Simulation summary

* tetragonal VNi2Zn (P4/mmm), Cd_Zn, 1 of 8 replaced: OFR2 density of states within about 0.4 eV of the Fermi level 0.731 states/eV per atom
* hexagonal Ba3MnN3 (P6_3/m): optPBE-vdW density of states within about 0.4 eV of the Fermi level 0.497 states/eV per atom, spin polarisation near the Fermi level 54.09 %, largest spin moment on one atom 0.888 μB
* trigonal Ti3Nb2W2N7 (P3m1), Hf_W (site 2 of 2), 25% Hf-doped: HSE03 density of states within about 0.4 eV of the Fermi level 0.364 states/eV per atom
* tetragonal La3In4Ge (I4/mcm), Sb_Ge, 1 of 4 replaced: HSEsol density of states within about 0.4 eV of the Fermi level 0.484 states/eV per atom
* orthorhombic Ni5Ru3 (Amm2): r2SCAN+rVV10 density of states within about 0.4 eV of the Fermi level 1.481 states/eV per atom
* tetragonal Mn5CoNi4 (P4/m): GGA-PBEsol density of states within about 0.4 eV of the Fermi level 0.763 states/eV per atom, spin polarisation near the Fermi level -16.69 %, largest spin moment on one atom 3.446 μB
* Fe5Ni3B4 (Amm2): HSE density of states within about 0.4 eV of the Fermi level 0.323 states/eV per atom, spin polarisation near the Fermi level -33.20 %, largest spin moment on one atom 3.054 μB
* monoclinic Ti10PdSb5 (C2), C_i^{×}, 32-atom simulation cell: r2SCAN+D3(BJ)-ATM density of states within about 0.4 eV of the Fermi level 0.804 states/eV per atom